compound	space group	system	method	remark	result
trigonal In2GaTe3	P-3m1	+1% biaxial strain in the (0001) plane	PBEsol	-	calculated electronic band gap 0.0 eV
orthorhombic Sc2FeRuIn2	Amm2	+2.4% uniaxial strain along [100]	HSE06	-	calculated minimum direct band gap 0.856 eV; strain energy per atom 5.705 meV/atom; tension-positive uniaxial stress 4.276 GPa
hexagonal ZrNbSiC	P63mc	on the lattice of ZrNbAlC	LDA	-	electronic DOS in a window of about ±0.2 eV centered on the Fermi energy 0.407 states/eV per atom
orthorhombic ScGeNO2	Imma	-	optB88-vdW	doubtful: it includes the strain energy of another functional's geometry	heat of formation -1.9 eV/atom
cubic Li3PS4	P-43m	-	r²SCAN	-	mean phonon thermal conductivity κ_ph at a temperature of 300 K 2.369 W/(m K); κ_l,avg (300 K, no isotope scattering) 2.372 W/(m K)
trigonal ReFePd	P3m1	-	HSE06	not the ground state; doubtful	bulk elastic modulus 275 GPa
Y2PtAl	Amm2	on the lattice of La2PtAl	PBEsol	-	nearest-neighbor distance averaged over all atoms 2.794 Å; mean bond length between the Y site and its 7 nearest neighbours 3.205 Å
tetragonal Hg2TeS	P-4m2	-	PET-OMat-S+D3(BJ) (machine-learned potential)	-	alloy formation enthalpy from the F-43m parent compounds HgTe and HgS 21.41 meV/atom
monoclinic SbS2	C2/m	-	SevenNet-0+D3(BJ) (machine-learned potential)	-	lowest zone-centre optic mode frequency (negative when imaginary) 26.67 cm-1
monoclinic TlIn4Cl2Br3	C2/m	-	r²SCAN	-	average electronic part of the relative permittivity 5.347; directionally averaged long-wavelength refractive index 2.312
tetragonal Pt5Cd	P4/mmm	-	r²SCAN	-	heat of formation -0.1 eV/atom
Mg3SnTe4	I-42m	-	PBEsol	-	calculated minimum direct band gap 1.593 eV
Sr6Al4AsP7	P1	-	r²SCAN	-	average electronic part of the relative permittivity 7.358; directionally averaged long-wavelength refractive index 2.712
ZnIn2ZrN4	I-4	-	SevenNet-0+D3(BJ) (machine-learned potential)	-	elastic modulus C44 67.49 GPa; ν_VRH 0.337; longitudinal sound velocity v_l (polycrystalline) 5.597 km s⁻¹; transverse wave speed c_T in a polycrystalline solid 2.778 km s⁻¹; Debye temperature from elastic wave velocities 377.8 K
tetragonal BaNi2Si2O7	I4/mmm	-	HISS	not the ground state	highest spin magnetic moment among all atomic sites 1.741 μB
HfMo5Ga2	P-4m2	-	HSE06	-	mean atomic volume 16 Å³/atom
hexagonal AgF	P63/mmc	-	r²SCAN	-	lowest zone-centre optic mode frequency (negative when imaginary) 63.51 cm-1
DyCu4In	F-43m	-	PBEsol	-	crystallographic density D_x 9.747 g/cm3; nearest-neighbor distance averaged over all atoms 2.658 Å; lattice parameter a 7.128 Å; mean bond length between the Dy site and its 16 nearest neighbours 2.989 Å
zinc-blende SiGe	-	+2% biaxial strain in the (110) plane	SOGGA11-X	-	calculated minimum direct band gap 3.579 eV
tetragonal SrPbO3	I4/mcm	-	r²SCAN	-	hole conductivity effective mass (directional harmonic mean) 0.594 m₀; maximum phonon frequency at Γ (simulation cell) 647.6 cm-1
hexagonal Cd4Pt2InAl	P-6m2	-	HSE06	-	lowest zone-centre optic mode frequency (negative when imaginary) 52.75 cm-1
AgNiIn2Bi2	F222	-	mBEEF	-	heat of formation 0.1 eV/atom
orthorhombic MgAlGaO4	Cmc21	-	PBE0-1/3	-	mean atomic volume 9 Å³/atom
cubic Mg2Sc6N	Fm-3m	-	HSE06	-	electronic DOS in a window of about ±0.2 eV centered on the Fermi energy 0.496 states/eV per atom